First-principles data

crystal  space group  theory  magnetic moment [μB per atom]
Zn₃O₂Se  Pca2₁, orthorhombic  r2SCAN+rVV10  0.00
YRuGaSb₃  P4mm, tetragonal  r2SCAN+rVV10  0.00